Calculated properties

clean Si(001)-(2×1) surface, ε_xx = ε_yy = +1.5%, reaction AsH3(g) → AsH2* + H* (dissociative adsorption) at the two atoms of one dimer (bare Si and bare Si), 2.44 nm² cell | HSE06-D3(BJ)//r²SCAN+rVV10 (remark: not checked against measurements) | precursor-state adsorption energy before reaction (negative = bound) -1.18 eV | reaction energy ΔE, separated reactants → product -2.62 eV
low-quartz SiO₂ (0001) surface covered with geminal silanols at 9.7 OH groups per nm², etch step (*O)2SiF2 + MeOH(g) → (*O)SiF2(OCH3) + *OH (MeOH breaking the Si-O back bond), 1.44 nm² cell | HSE06-D3(BJ)//r²SCAN+rVV10 with a ωB97M-V cluster correction (remark: not checked against measurements) | adsorption energy of the pre-reaction complex (negative if exothermic) -0.78 eV | ΔE (separated reactants → product) -0.24 eV